DFT results

Crystal & Space group & System & Functional & Remark & Result \\
\hline
niobium(IV) fluoride & I4/mmm & +2% uniaxial strain along [100] & rVV10 & - & DOS within ~0.2 eV of EF 0.617 states/eV per atom; strain energy Es 4.134 meV/atom; uniaxial stress (tension positive) 4.937 GPa \\
intermetallic Hf₃Mn₂In & Cmmm & - & AM05 & - & DOS within ~0.2 eV of EF 0.775 states/eV per atom \\
intermetallic ZnLaAg₂ & R3̄m & on the lattice of MgLaAg2 & WC & - & DOS within ~0.2 eV of EF 0.766 states/eV per atom; mean Fermi speed 4.795 10⁵ m/s \\
RhPt2Pd & P4/mmm & - & PBEsol & - & DOS within ~0.2 eV of EF 1.946 states/eV per atom; mean Fermi speed 2.841 10⁵ m/s; Voigt–Reuss–Hill shear modulus 88.08 GPa; Hill-averaged Young's modulus 238.0 GPa; elastic constant C11 389.3 GPa; elastic constant C12 191.2 GPa \\
intermetallic Au₃In & Pm3̄m & - & PBEsol & - & DOS within ~0.2 eV of EF 0.314 states/eV per atom; mean Fermi speed 11.64 10⁵ m/s; Voigt–Reuss–Hill shear modulus 18.27 GPa; Hill-averaged Young's modulus 52.56 GPa; elastic constant C11 159.2 GPa; elastic constant C12 133.4 GPa \\
intermetallic YAg₄In & F4̄3m & - & r2SCAN & doubtful: the average over energy may be far from the value at the Fermi level itself, and can even change the other way & DOS within ~0.2 eV of EF 0.147 states/eV per atom \\
intermetallic WFe₂Ni & I4/mmm & - & AM05 & - & DOS within ~0.2 eV of EF 0.982 states/eV per atom; mean Fermi speed 3.063 10⁵ m/s; spin polarization around the Fermi energy -35.61 %; maximum spin magnetic moment on a single atom 1.399 μB \\
Ca2Pt2Cd & Immm & - & WC & - & DOS within ~0.2 eV of EF 0.409 states/eV per atom \\
In₃BP₃Sb & P3m1 & on the lattice of Ga3BP3Sb & N12 & - & DOS within ~0.2 eV of EF 0.210 states/eV per atom \\
ScNbC2 & R-3m & - & MS2 & - & DOS within ~0.2 eV of EF 0.144 states/eV per atom \\
TiIrGeSi & P4mm & on the lattice of RuIrGeSi & SG4 & - & DOS within ~0.2 eV of EF 0.533 states/eV per atom; mean Fermi speed 3.843 10⁵ m/s \\
magnesium zirconium nitride (MgZr₃N) & Pmmm & - & HISS & - & DOS within ~0.2 eV of EF 0.321 states/eV per atom \\
intermetallic HfAu₄ & I4/m & +1% uniaxial strain along [001] & r2SCAN+SOC & - & DOS within ~0.2 eV of EF 0.271 states/eV per atom; strain energy Es 0.270 meV/atom; uniaxial stress (tension positive) 0.533 GPa \\
ScMg2 & Cmcm & - & PBEsol & - & DOS within ~0.2 eV of EF 0.816 states/eV per atom \\
magnesium yttrium scandium phosphide (MgY₂ScP) & P4/mmm & - & SCAN+rVV10 & - & DOS within ~0.2 eV of EF 0.942 states/eV per atom \\
intermetallic CaY₄ & I4/m & - & rev-vdW-DF2 & - & DOS within ~0.2 eV of EF 1.678 states/eV per atom \\